compound	symmetry	system	functional	result
trigonal Mg$_{2}$Al$_{2}$Se$_{4}$S	P$\bar{3}$m1	-	diffusion Monte Carlo on cohesion (with LDA's fixed nodes, against r2SCAN)	diffusion Monte Carlo correction to the cohesive energy 0.08 eV per atom
ilmenite-type lithium metaarsenate	-	-	diffusion Monte Carlo on cohesion (with LDA's fixed nodes, against r2SCAN)	diffusion Monte Carlo correction to the cohesive energy 0.06 eV per atom
trigonal YCu$_{2}$P$_{2}$	P$\bar{3}$m1	-	r2SCAN	net magnetization 0.00 μB/atom
Fe3GaSn2	P6/mmm	(10-10) surface	r2SCAN	work function Φ 4.50 eV